crystal & symmetry & system & observed & functional & remark & result \\
\hline
Eu$_{2}$IBrF$_{2}$ & #129 & - & - & r²SCAN+rVV10 & the magnetic order is undecided & largest atomic moment 6.77 μB; magnetisation 0.00 T; lead of parallel spins over the best other order 0.0 meV per magnetic atom \\
Mo$_{3}$W$_{2}$Te$_{6}$Cl$_{6}$ & #1 & - & - & r²SCAN+rVV10 & - & computed least direct gap 0.90 eV \\
Pb(OH)2 & Fdd2 & - & Pb(OH)2 (phase not stated): density = 5.69 g/cm³ & PBE & - & density 5.76 g/cm³; energy above competing phases 43 meV/atom; cohesive energy 3.77 eV/atom \\
KAgS & P63/mmc & compare: structure & - & PBEsol & - & volume in PBEsol 24.18 Å³ per atom; formation energy in PBEsol -0.666 eV per atom \\
SrBCCl & Cmce & - & - & HSE06 & - & computed band gap 1.31 eV \\
Y$_{3}$N$_{2}$Br$_{3}$ & #12 & - & - & HSE06 & - & net moment 0.00 μB per atom \\
barium ditelluride (BaTe$_{2}$) & #140 & - & - & AFQMC on the volume (with the RPA's size correction and r²SCAN+rVV10's curve) & - & volume by AFQMC 38.48 Å³ per atom; bulk modulus by AFQMC 33 GPa \\
potassium hexafluoroniobate (KNbF$_{6}$) & #132 & - & - & PBE & - & energy of formation -3.18 eV per atom \\
AgRbF$_{4}$ & #140 & - & - & r2SCAN & - & volume 18.2 Å³ per atom \\
Fe3Ni5Si6B2 & P1 & - & - & r2SCAN & - & volume 10.2 Å³ per atom \\
L10 PtCo & - & - & PtCo (phase not stated): density = 15.74 g/cm³ (annealed, partially ordered) & PBE & - & density 15.60 g/cm³; energy above competing phases -9 meV/atom; cohesive energy 5.36 eV/atom; states at Fermi level 1.03 per eV per atom \\
Fe$_{3}$Ca$_{3}$O$_{8}$ & #10 & - & - & r²SCAN+U & - & largest atomic moment 3.72 μB; magnetisation 0.34 T; size of the spin polarisation at Fermi level 30 %; lead of parallel spins over the best other order -113 meV per magnetic atom \\